Simulation summary

r2SCAN+SOC run on ThCr2Si2-type NpFe2Ge2 finished: net moment = 1.6 μB per atom
r2SCAN run on In4N3As (P3m1) finished: volume = 18 Å³ per atom
r2SCAN run on hexagonal perovskite barium nickel trioxide, niobium substituting for nickel, sublattice concentration 1/6 (remark: doubtful) finished: substitution energy = -5.5 eV
PBEsol run on La2YIn3Te6 (C2/m) finished: shear modulus (Hill average) = 19.05 GPa, Young's modulus (Hill average) = 47.60 GPa, Poisson's ratio (Hill average) = 0.249, longitudinal speed of sound in a polycrystal = 3.086 km/s, transverse speed of sound in a polycrystal = 1.783 km/s, elastic Debye temperature = 181.7 K
TM run on β-YPS, vanadium substituting for silicon, sublattice concentration 1/6 finished: net spin moment of the cell = 1 μB, largest spin moment on one atom = 0.899 μB
r2SCAN run on K2MgCl2I2 (I4/mmm), neutral magnesium vacancy, calculated in a cell of 35 atoms finished: net spin moment of the cell = 2 μB, largest spin moment on one atom = 0.458 μB
r2SCAN+rVV10 run on Ti3TaMn2 (P4/mmm), (110) slab, 8.4 Å thick film finished: density of states within about 0.2 eV of the Fermi level = 0.972 states/eV per atom
PBEsol run on MgBeHg4S6 (Cm) finished: mean electron mass = 0.11 electron masses